Calculated properties

Ca2CoB10 (Pbam)
functional: r2SCAN
formation energy: -0.43 eV per atom

AgBiPtS3 (P2_12_12_1)
functional: r2SCAN
formation energy: -0.38 eV per atom

SrMg30ZnO32 (P4/mmm)
functional: r2SCAN
formation energy: -2.89 eV per atom

K3AgU2S6 (C2/m)
functional: r²SCAN+rVV10
formation energy: -1.54 eV per atom

Hf4PdCu (Cmmm)
functional: r2SCAN
formation energy: -0.33 eV per atom

TaVW14 (Cmmm)
functional: r2SCAN
formation energy: -0.05 eV per atom

KNa2ZnF6 (P2_1/c)
functional: r2SCAN
formation energy: -2.57 eV per atom

Sc2FeIr5B2 (P4/mbm)
functional: r2SCAN
formation energy: -0.81 eV per atom